Crystal & Space group & System & Functional & Result \\
\hline
Ti2NbO5 & Pca21 & - & r2SCAN+U & ρ 5.07 g/cm3 \\
MgCrAs(0 0 1) & P4/nmm & - & r2SCAN & work function φ 2.85 eV \\
Ta$_{2}$BC & Cmcm & - & r2SCAN & ρ 14.11 g/cm3; E$_{hull}$ (compound itself excluded from the hull) 46 meV per atom; cohesion energy 8.17 eV atom⁻¹; N(E$_{F}$) 0.32 per eV per atom \\
YMn2Si2C & P4/mmm & - & r2SCAN & bulk modulus B$_{0}$ 124 GPa \\
Tl4In2Se5 & P21/c & - & a learned potential, Reuss's bound at 300 K, on a structure that the potential relaxed and DFT didn't & K$_{R}$ (300 K, MLIP) 24.3 GPa \\
MnPdGe & Pnma & - & r2SCAN & ρ 8.38 g/cm3; cohesion energy 4.12 eV atom⁻¹; N(E$_{F}$) 0.463 per eV per atom \\
Ca$_{5}$La$_{3}$Ni$_{2}$Ti$_{4}$N$_{12}$ & Amm2 & double counting: fixed, bands: pbesol, kelvin: 600 & PBEsol+DMFT at 600 K with a fixed double counting & share of the density of states projected onto magnetic ions at the poorer gap edge in dynamical mean-field theory (0 if there is no gap or a wide band sets it) 0.00 % \\
Sc$_{2}$PtAl & P4/mmm & - & r2SCAN & magnetic moment 0.00 Bohr magnetons per atom \\